Simulation summary

YScAlInN<sub>4</sub> [Pm, No. 6] (2/2 superlattice) was studied in r2SCAN, where its mean distance from In to its 6 nearest neighbours equals 2.319 Å and its mean distance from Al to its 6 nearest neighbours equals 2.273 Å.